First-principles data

Compound	Symmetry	System	Functional	Remark	Surface energy [J m-2]
ZrTaCo2	Pmmn	(001) surface, no spin	PBEsol	-	1.68
AsFeGe$_{3}$Ni$_{3}$(101) slab	#6	-	r2SCAN	-	1.35
AlInMn$_{2}$Ti$_{4}$(211) slab	#115	-	r2SCAN	-	1.99
ScBP2	I-42d	(001) surface	r2SCAN	perhaps lowered by a distortion	0.81
Mn$_{12}$N$_{5}$Ti$_{12}$(331) slab	#216	-	r2SCAN	-	2.26
In$_{6}$Se$_{11}$Tl$_{8}$(112) slab	#8	-	r2SCAN+rVV10	perhaps lowered by a distortion	0.40
Al$_{2}$As$_{4}$Ga$_{2}$SSeZn$_{2}$(11$\bar{2}$2) slab	#156	-	r2SCAN	-	0.89
L21 NbNi$_{2}$Sn(111) slab	-	without spin polarization	r2SCAN	-	1.48
antiperovskite AuORb$_{3}$(110) slab	-	-	r2SCAN	-	0.23
AlC$_{3}$NSi$_{3}$(10$\bar{1}$2) slab	#156	-	r2SCAN	may be polar	3.22
RbTiTe2	C2/c	(110) surface	r2SCAN	-	0.11
Fe13V8O32	C2/m	(001) surface	r2SCAN	-	1.06